DFT results

| Formula | Theory | Remark | log10 k_fwd (s⁻¹) at 200 °C | log10 k_fwd (s⁻¹) at 300 °C | log10 k_fwd (s⁻¹) at 400 °C | Common logarithm of the rate constant of the back reaction in s⁻¹ per site, at 300 °C and unit coverages |
|---|---|---|---|---|---|---|
| decomposition of adsorbed CH₂C(O)CHC(C)O to adsorbed CH₂C(O)CHCO and adsorbed atomic carbon on the Ru(0001) surface | harmonic transition-state theory on rev-vdW-DF2 | this method missed its lab check on barriers | 5.3 | 6.8 | 7.9 | 2.4 |
| CCCHCHCC* → CCCHCCC* + H* on Mo(321) | harmonic transition-state theory on optB88-vdW//rev-vdW-DF2 | the same calculation in rev-vdW-DF2 missed its lab check on barriers | 2.7 | 4.5 | 5.7 | 4.2 |